First-principles data

## monoclinic Zn₄(P₂Se₆)₃ (C2/m)
r2SCAN+rVV10 results
average electron effective mass: 1.90 m_0